Calculations on CaMn2TeCl4 [P-3m1] with PBE+U yield a formation enthalpy of -1.69 eV atom⁻¹.